r2SCAN+rVV10 predicts that the band of the rock of CH3 bonded to C (mixed with the C-C stretch of CH3 bonded to C; the 2nd highest in wavenumber of 3 such; 2 modes per cell) at the reacting site after the step O-HfCl3* + iPrOH → O-HfCl2(OiPr)* + HCl (earlier: HfCl4 binds at O-H and loses Cl as HCl) on (101) surface of α-cristobalite SiO₂ with 4.9 Q³ silanols/nm² (A_cell = 1.6 nm²) (remark: such values missed their lab check in r2SCAN+rVV10; the product may have lower forms) has an intensity-weighted mean harmonic frequency of 925 cm⁻¹ and a harmonic wavenumber with deuterium substituted for hydrogen of 701 cm⁻¹.